With HISS, we obtain for C8H16N2O8S2 [#2] (-1.5% uniaxial strain along [001], other dimensions held) a theoretical energy gap of 5.39 eV.

Calculations on GaAl5SbAs5 [Pmm2] with PET-OMAD-S (machine-learned potential) yield a min. optical phonon freq. at Γ (imag. as negative) of 49.51 1/cm.